[DFT (PBEsol)] rhombohedral WTi₂VC₄ (No. 160), (112̄0) surface, 4.5 Å thick film: N(E) within ~0.2 eV of EF = 0.633 states/eV per atom
[HSE06 hybrid DFT] ζ-V₄C₃, (101̄1) surface, 12.5 Å thick film: N(E) within ~0.2 eV of EF = 0.356 states/eV per atom
[HSEsol+SOC] hexagonal MgScAu₂Si₂ (No. 187): N(E) within ~0.2 eV of EF = 0.258 states/eV per atom
[HSE06 hybrid DFT] monoclinic AgCu₄ (No. 12): N(E) within ~0.2 eV of EF = 0.225 states/eV per atom
[r2SCAN meta-GGA] orthorhombic Nb₁₁Mo (No. 65), (010) surface, 13.8 Å thick film: N(E) within ~0.2 eV of EF = 1.286 states/eV per atom
[r2SCAN meta-GGA] HfTiSi, thin film exposing the (101) face, around 10 Å in thickness, indices relative to the ordered structure's axes, outermost Ti exchanged for Zr: N(E) within ~0.2 eV of EF = 0.967 states/eV per atom
[r2SCAN meta-GGA] SrAg₂GaSi, thin film exposing the (100) face, around 9 Å in thickness, indices relative to the ordered structure's axes, outermost Ag exchanged for Pd: N(E) within ~0.2 eV of EF = 0.472 states/eV per atom
[r2SCAN meta-GGA] TiAl3-type TaNi₃, (100) surface, 5.4 Å thick film: N(E) within ~0.2 eV of EF = 1.070 states/eV per atom
[GAM] HgSn3SbP (P21/m), (010) surface, 7.9 Å film: N(E) within ~0.2 eV of EF = 0.379 states/eV per atom
[DFT (PBEsol)] tetragonal Pt₄Ni₃Ga (No. 139): N(E) within ~0.2 eV of EF = 1.208 states/eV per atom, DOS spin polarization near EF = -43.62 %, Hill-averaged shear modulus GH = 90.54 GPa, Young's modulus E in the Hill approximation = 241.5 GPa, elastic stiffness constant C11 = 340.1 GPa, elastic stiffness constant C12 = 195.8 GPa
[DFT (PBEsol)] tetragonal Ca₅Ag (No. 123): N(E) within ~0.2 eV of EF = 1.051 states/eV per atom, Hill-averaged shear modulus GH = 10.55 GPa, Young's modulus E in the Hill approximation = 27.30 GPa, elastic stiffness constant C11 = 43.21 GPa, elastic stiffness constant C12 = 9.69 GPa, elastic stiffness constant C13 = 16.68 GPa
[BEEF-vdW] MgPdAuZn, thin film exposing the (110) face, thickness ≈ 13 Å, Ag substituted for the outermost Au: N(E) within ~0.2 eV of EF = 0.386 states/eV per atom
[DFT-LDA] monoclinic FeNi₄Al (No. 12): N(E) within ~0.2 eV of EF = 0.819 states/eV per atom, DOS spin polarization near EF = -36.14 %, maximum spin magnetic moment on a single atom = 2.729 μ_B
[r2SCAN meta-GGA] orthorhombic Ru₃GaAl₂ (No. 65), (010) surface, 19.0 Å thick film: N(E) within ~0.2 eV of EF = 0.869 states/eV per atom
[HISS] Mg₃Ir₂Ag, thin film exposing the (110) face, around 11 Å in thickness, indices relative to the ordered structure's axes, outermost Ag exchanged for Cu: N(E) within ~0.2 eV of EF = 0.243 states/eV per atom
[WC] tetragonal Ti₃Ge₂ (No. 127), (100) surface, 6.7 Å thick film: N(E) within ~0.2 eV of EF = 1.336 states/eV per atom